| formula | symmetry | system | method | remark | result |
|---|---|---|---|---|---|
| InAuAs2 | C2/m, no. 12 | -0.8% biaxial strain in the (001) plane | PET-OMat-S (machine-learned potential) | - | average volume per atom 23 Å³/atom |
| Rb2GeClBr5 | I4mm, no. 107 | +0.8% biaxial strain in the (001) plane | PBEsol+D3 | - | CBM effective mass 0.44 m₀ |
| SrCu2Se2 | C2/c, no. 15 | - | r2SCAN | doubtful | hole effective mass mh* harmonically averaged over directions 0.553 m₀ |
| BaRuGeO6 | P312, no. 149 | - | rSCAN | - | electronic density of states near the Fermi level (within about 0.2 eV) 0.403 states/eV per atom; DOS spin polarization near EF 99.25 %; maximum local spin moment 1.420 Bohr magnetons |